DFT results

crystal  symmetry  system  functional  remark  result
PdSi (palladium monosilicide)  Pnma, #62  freestanding [001]-oriented nanowire, 0.93 nm in diameter,, 28 atoms per repeat, as Pd14Si14  PBEsol + non-self-consistent spin-orbit coupling on rescaled r²SCAN geometries  partly reconstructed from the ideal cut  N(E$_{F}$) 0.228 states/(eV atom)
CCCH$_{2}$CH$_{2}$C(O)O* + O* -> CCCH$_{2}$CHC(O)O* + OH* on Ir (100)  -  -  harmonic transition-state theory on optB88-vdW//rev-vdW-DF2  the same calculation in rev-vdW-DF2 missed its lab check on barriers; the barrier may be too low, as DFT didn't follow the whole path  base-10 logarithm of the per-site forward rate constant in s⁻¹ at 200 °C and unit coverages -0.5; base-10 logarithm of the per-site forward rate constant in s⁻¹ at 300 °C and unit coverages 1.7; base-10 logarithm of the per-site forward rate constant in s⁻¹ at 400 °C and unit coverages 3.3; log10 k$_{b}$ (s⁻¹ per site, unit coverages) at 300 °C 3.0
amorphous oxide with a metal composition of In:Ga:Zn = 10:1:1  -  O atom (bonded to 3 In; 3.11 Å from the defect) at an O vacancy holding one H (charge -1; as H on metal; the missing O was bonded to 4 In; nearest metals In at 2.0 Å, In at 2.0 Å, In at 2.5 Å, In at 2.5 Å and Zn at 3.4 Å)  DFT-r2SCAN  not checked against measurements; a learned potential made the glass; it may ionize in a larger cell; metals trap two of the electrons, and in HSE06 such forms are almost never as stable as charge +1; without the cell's charged background, about 0.2 eV higher per unit of positive charge; with the core hole its sign may differ  initial-state ΔBE(O 1s) vs. the O mean in the defect-free film -0.45 eV; initial-state O 1s core-level binding energy shift relative to the same atom in the defect-free structure 0.17 eV
amorphous oxide with a metal composition of In:Ga:Zn = 2:1:2  -  O atom (bonded to 3 In and 1 Ga; 2.88 Å from the defect) at interstitial H (charge -1; as a hydroxyl; nearest metals In at 2.6 Å, Zn at 2.6 Å, Zn at 2.6 Å, In at 2.7 Å and In at 2.8 Å)  HSE06 on r²SCAN geometries  such values missed their lab check; a learned potential made the glass; it may ionize in a larger cell; metals trap two of the electrons, and in HSE06 such forms are almost never as stable as charge +1  oxygen-17 quadrupolar coupling C_Q 1.53 MHz